| Crystal | Space group | Case | Method | Result |
|---|---|---|---|---|
| ThRuSi₃ | I4mm | - | r2SCAN+SOC | energy of formation -0.75 eV per atom |
| Sc2PBi | R-3m | (11-20) surface, 9.5 Å film | BEEF-vdW | work function 4.38 eV |